Computed values

Q: What does rev-vdW-DF2 give for atomic H adsorbed on Ni/Si-terminated NiSi(111) precovered with 1.9 dmap per nm² (1.54 nm² cell, dmap: 1-dimethylamino-2-propoxide) (remark: the layer rearranges into a lower form than its reference)?
A: The minimum bond length from adsorbed-species hydrogen to surface silicon is 1.51 angstrom.

Q: What does rev-vdW-DF2 give for atomic H adsorbed on Si-terminated NiSi₂(111) precovered with 2.6 Si per nm² (A = 1.15 nm²)?
A: The minimum bond length from adsorbed-species hydrogen to surface silicon is 1.50 angstrom.

Q: What does rev-vdW-DF2 give for H/NbSi₂(101̄2) (adatom, Si-terminated surface, preadsorbed F at 7.8 nm⁻²) (A = 1.53 nm²) (remark: the surface itself rearranges; the layer has a lower arrangement that the search missed)?
A: The minimum bond length from adsorbed-species hydrogen to surface silicon is 1.61 angstrom and the minimum bond length from adsorbed-species hydrogen to surface niobium is 2.08 angstrom.